Simulation summary

Task: estimate the r2SCAN result for Y3NiIr2Al3 [P-62m].
Answer: wavelength (dip in reflectance) 500 nm and reflectance (dip in reflectance) 53 %

Task: estimate the r2SCAN result for Pd8ZnAs2 [Cm].
Answer: resistivity times mean free path along worst axis 18.5 ×10⁻¹⁶ Ω m²